First-principles data

HISS gives the H-P pair (H$_{i}$–P$_{C}$) in 4H-carborundum (quasi-cubic (k) C site, total magnetic moment 0 μB for q = +2 and 1 μB for q = +1, metastable configuration for q = +1) (remark: one charge is never the lowest (negative U); it has rearranged away from the named sites; the pair isn't bound at some charges; from an extrapolated curve; such values missed their lab check) a relaxation energy in charge state +1, from the equilibrium geometry of charge state +2 of 0.48 eV and a Huang–Rhys S of the final charge state +1 after a vertical transition at the geometry of charge state +2 of 8.3.

hybrid DFT (HSE06) gives the vacancy-C pair (V$_{O}$–C$_{Si}$) in quartz (silicon(IV) oxide) (P3$_2$21) (net magnetization 0 μB (q = 0), 1 μB (q = -1), metastable geometry for q = -1) (remark: from an extrapolated curve; such values missed their lab check) a relaxation energy in charge state -1, from the equilibrium geometry of charge state 0 of 1.95 eV and a Huang–Rhys S of the final charge state -1 after a vertical transition at the geometry of charge state 0 of 66.

DFT (r2SCAN) predicts that Cd on Si's site in diamond cubic Si (Fd-3m) (net spin 3 μB at charge +1 and 2 μB at charge 0) (remark: the spin is unsure; one charge would lose its carrier to a band; such values missed their lab check) has a relaxation energy in charge state +1, from the equilibrium geometry of charge state 0 of 0.04 eV, a Huang–Rhys S of the final charge state +1 after a vertical transition at the geometry of charge state 0 of 1.3, an effective mode energy in charge state +1, one-dimensional +1/0 configuration coordinate of 31 meV, a relaxation energy in charge state 0, from the equilibrium geometry of charge state +1 of 0.04 eV, a Huang–Rhys S of the final charge state 0 after a vertical transition at the geometry of charge state +1 of 1.3 and an effective mode energy in charge state 0, one-dimensional +1/0 configuration coordinate of 33 meV.

DD-r²SCAN predicts that a W interstitial defect in sapphire (aluminum(III) oxide) (spin magnetic moments of 2 and 1 μB in charge states +2 and +1, respectively) (remark: such values missed their lab check) has a relaxation energy in charge state +2, from the equilibrium geometry of charge state +1 of 1.16 eV, a Huang–Rhys S of the final charge state +2 after a vertical transition at the geometry of charge state +1 of 14, an effective mode energy in charge state +2, one-dimensional +2/+1 configuration coordinate of 77 meV, a relaxation energy in charge state +1, from the equilibrium geometry of charge state +2 of 1.15 eV, a Huang–Rhys S of the final charge state +1 after a vertical transition at the geometry of charge state +2 of 14 and an effective mode energy in charge state +1, one-dimensional +2/+1 configuration coordinate of 77 meV.

DFT (r2SCAN) predicts that N on O's site next to Ta on Hf's site in monoclinic HfO2 (P21/c) (on the O site with 4 Hf neighbours at a mean 2.20 Å, net spin 0 μB at charge 0 and 1 μB at charge -1) (remark: such values missed their lab check) has a relaxation energy in charge state 0, from the equilibrium geometry of charge state -1 of 0.74 eV, a Huang–Rhys S of the final charge state 0 after a vertical transition at the geometry of charge state -1 of 14, an effective mode energy in charge state 0, one-dimensional 0/-1 configuration coordinate of 44 meV and an effective mode energy in charge state -1, one-dimensional 0/-1 configuration coordinate of 40 meV.